Calculated properties

crystal  space group  case  method  remark  surface energy [J/m2]
PdGe2(011) slab  Pnnm, orthorhombic  -  DFT-r2SCAN  -  0.86
Cu2Au(01-11) slab  P-3m1, trigonal  -  DFT-r2SCAN  -  0.99
Zn3As2O6(100) slab  Pbam, orthorhombic  -  DFT-r2SCAN  -  0.63
wurtzite ZnO  P63mc  (10-10) surface  DFT-r2SCAN  -  1.11
SrGe2P2(001) slab  P4_2mc, tetragonal  -  r2SCAN+rVV10  -  0.89
MgGa2SnAs4  I-4  (121) surface  DFT-r2SCAN  -  0.75
V2O3(11-1) slab  C2/c, monoclinic  -  r2SCAN+U  -  1.42
Ti4NiAg(001) slab  P4/mmm, tetragonal  -  DFT-r2SCAN  -  1.39
famatinite-type In0.25Ga0.75P(211) slab  -  -  DFT-r2SCAN  -  0.99
In6Sn7  R-3m  (11-20) surface  RPBE  -  0.21
In31IrTe16Se32  Cm  (11-1) surface  r2SCAN+rVV10  -  0.42
LuPdGa2(021) slab  Cmcm, orthorhombic  -  DFT-r2SCAN  -  1.49
GaAl2As3(010) slab  Cc, monoclinic  -  DFT-r2SCAN  -  0.78
Zr2O(11-23) slab  P312, trigonal  -  r2SCAN+rVV10  -  2.07
Ag8Ga7AlO16(-111) slab  P1, triclinic  -  DFT-r2SCAN  may be polar  0.96
ordered Ge2.75Si0.25N4(20-1) slab  Pm, monoclinic  -  DFT-r2SCAN  may be polar  2.49
NiAs-type ScTe(10-10) slab  -  -  r2SCAN+rVV10  -  0.81
Sr3Rh2Sb2(010) slab  Pbcm, orthorhombic  -  r2SCAN+rVV10  -  0.97
HoCoC(001) slab  P4_2/mmc, tetragonal  -  DFT-r2SCAN  -  1.98
Fe5Al3B2(110) slab  P4/mbm, tetragonal  -  DFT-r2SCAN  -  2.00
K2Zn3SiP4(123) slab  Ibam, orthorhombic  -  DFT-r2SCAN  -  0.42
BaBi2Ta2O9  Cmc21  (111) surface  DFT-r2SCAN  -  0.94
La2BiO5(100) slab  P2_1/c, monoclinic  -  DFT-r2SCAN  -  0.39
Ruddlesden-Popper Sr2TiO4(001) slab  -  -  DFT-r2SCAN  -  0.76
YPd2Si(301) slab  Pnma, orthorhombic  -  DFT-r2SCAN  -  1.52
CrMnPt6  P4/mmm  (111) surface  DFT-r2SCAN  -  1.98
BaPdGe3(100) slab  I4mm, tetragonal  -  DFT-r2SCAN  -  0.74
Sc4AsTe3(10-10) slab  P6_3/mmc, hexagonal  -  r2SCAN+rVV10  -  0.89
CuGa5Se8(001) slab  P-42m, tetragonal  -  r2SCAN+rVV10  may be polar  0.54
SmTiCo11(110) slab  Imm2, orthorhombic  -  DFT-r2SCAN  -  2.22
ordered UGa0.5Al1.5(02-21) slab  R-3m, rhombohedral  -  DFT-r2SCAN  -  1.38
RhCu3(001) slab  I4/mmm, tetragonal  -  DFT-r2SCAN  -  1.99